| crystal | symmetry | method | remark | Fermi velocity averaged over the Fermi surface [10⁵ m/s] |
|---|---|---|---|---|
| Ag2Hg | #187 | PBE+D3(BJ) | doubtful | 12.45 |
| Cu3Au-type Cu3Pt | - | revTPSS | doubtful | 5.240 |